First-principles data

| Compound | Symmetry | Theory | E<sub>form</sub> [eV atom⁻¹] |
|---|---|---|---|
| TlSe-type InGaSe2 | I4/mcm | r2SCAN | -0.59 |